DFT results

compound	space group	functional	bulk modulus [GPa]
rhombohedral ZrMoTiTe6	R3	rVV10	31
hexagonal TiPdP	P-62m	DFT-PBEsol	188
tetragonal ordered In0.5Ga0.5S	I4/mcm	DFT-r2SCAN	39
tetragonal HfZnIn2	P4/mmm	DFT-HSE06	93
monoclinic CaSe3	Pc	DFT-r2SCAN	36
OsSi2	P4/mmm	DFT-PBEsol	203
PtNiCu2	I-4m2	EAM (force field)	177
BeGeAs2	I-42d	DFT-r2SCAN	77
tetragonal Co2Pt2IrAl	P4mm	DFT-PBEsol	242
trigonal TiTa2Si2C5	P3m1	DFT-PBEsol	206
Hf3ON	R3m	DFT-PBEsol	209
Ta2NbPt	Fm-3m	DFT (LDA)	246
rhombohedral ordered Al0.2Ga0.8P0.8Sb0.2	R3m	PET-MAD-S 1.6 (machine-learned potential)	71
tetragonal HfRu2Si2	I4/mmm	MACE-MPA-0 (machine-learned potential)	201
tetragonal Zr3AuZn2	P4/mmm	DFT-r2SCAN	122
Pb2FeO2F2	I4/mmm	DFT-HSE06	99
orthorhombic LaYRu2Co2B4	C222	DFT-HSE06	134
In3Ga2As5	Imm2	DFT-PBEsol	60
monoclinic BaCa2I5Br	Cm	DFT-PBEsol	15
monoclinic CSi4	C2/m	DFT-PBEsol	119
orthorhombic Rb2CuBi	Cmcm	DFT-PBEsol	15
cubic Ru4AlGe3	Im-3m	DFT-r2SCAN	236
monoclinic Rb2YScS4	P2/m	DFT-PBEsol	49
monoclinic Ba2SrCu6Ga3	C2/m	DFT-PBEsol	58